the reaction CH3N(CH2)CH3* + O* → CH3N(CH2)CH2* + OH* on Mo(110) by harmonic transition-state theory on rev-vdW-DF2 (remark: this method missed its lab check on barriers) → common logarithm of the rate constant of the forward reaction in s⁻¹ per site, at 200 °C and unit coverages -0.1, common logarithm of the rate constant of the forward reaction in s⁻¹ per site, at 300 °C and unit coverages 2.1, common logarithm of the rate constant of the forward reaction in s⁻¹ per site, at 400 °C and unit coverages 3.6, base-10 logarithm of the per-site reverse rate constant in s⁻¹ at 300 °C and unit coverages 7.1
dissociation of adsorbed CH3NCCH into adsorbed CH2NCCH and H on Ru(10-11) by harmonic transition-state theory on r²SCAN+rVV10//rev-vdW-DF2 (remark: the same calculation in rev-vdW-DF2 missed its lab check on barriers) → log10 of the rate constant of the forward reaction in s⁻¹ at 200 °C 6.0, log10 of the rate constant of the forward reaction in s⁻¹ at 300 °C 7.2, log10 of the rate constant of the forward reaction in s⁻¹ at 400 °C 8.0, base-10 logarithm of the per-site reverse rate constant in s⁻¹ at 300 °C and unit coverages 6.2